DFT results

compound & symmetry & case & functional & e²qQ/h for ⁶⁹Ga [MHz] & η$_Q$ & integrated spin magnetization in the atom's Voronoi volume [electrons] & integrated p spin density inside the atomic PAW sphere [electrons] & d-projected spin magnetization within the atom's PAW sphere [electrons] \\
\hline
wurtzite GaN & P6$_3$mc & nearest-neighbor H$_\text{i}$–Mn$_\text{Ga}$ pair, charge 0, spin 5/2, about C3v symmetry, nucleus: Ga with 4 N at 1.93 to 2.00 Å, 2.73 Å from the atom with the most spin, mean of 3 alike & hybrid DFT (HSE06) & 11.9 & 0.77 & 0.005 & -0.003 & 0.005 \\